Calculated properties

With DFT (PBEsol), we obtain for the band of the O-H stretch of weakly hydrogen-bonded OH bonded to Si (the higher in wavenumber of 2 such; 3 modes per cell) at the reacting site before the step O-H* + HfCp2Cl2 → O-Hf(C5H5)2Cl* + HCl on α-cristobalite SiO2(101) with 4.9 single silanols per nm² (1.6 nm² cell) a mean internuclear distance r of the bonds taking part in the stretch of 0.979 Å.